Computed values

Calculations on bilayer Sb4Te3Se3 with r2SCAN+rVV10 (remark: this method failed a lab check: work of separation) yield a work of separation W_sep of 0.306 J m⁻².

Calculations on orthorhombic SnS(100) on tetragonal Zn3P2(101) with r2SCAN+rVV10 yield a W_sep of 0.524 J m⁻², a shortest interatomic distance across the interface of 2.56 Å and a potential step due to the interface dipole of -0.704 eV.

With r2SCAN+rVV10, we obtain for hexagonal PtSn(10-11) on TiO2(100) (P42/mnm) (remark: this method failed a lab check: work of separation) a W_sep of 0.673 J m⁻².

Calculations on the Pt3Sn(111)/ML Sb2Te3 junction with r2SCAN+rVV10 with HSE06 band edges (remark: the sheet didn't stay whole; this method failed a lab check: a barrier's change between two contacts, against spectra) yield a Schottky barrier height for electrons of 0.207 eV and a Schottky barrier height for holes of 0.527 eV.

Calculations on MAX-phase Ti2AlN(0001) on rock-salt MgO(100) with r2SCAN+rVV10 yield a shortest interatomic distance across the interface of 2.42 Å and a potential step due to the interface dipole of 2.75 eV.

With r2SCAN+rVV10, we obtain for α-Pt2Si(101) on fcc Cu(110) a W_sep of 3.41 J m⁻², a shortest interatomic distance across the interface of 2.44 Å and an interfacial contact potential of 0.390 eV.

Calculations on the a-HfO2/BiTa interface with r2SCAN with HSE06 band edges (remark: a learned potential made the glass; doubtful) yield a Schottky barrier height for holes of 3.64 eV.

Calculations on a film of palmierite-type Ba3V2O8(01-12) on tetragonal CuInS2(110) with r2SCAN+rVV10 with HSE06 band edges yield a valence band discontinuity ΔE_v (positive if higher in Ba3V2O8) of -2.76 eV and a conduction band discontinuity ΔE_c (positive if higher in Ba3V2O8) of 1.40 eV.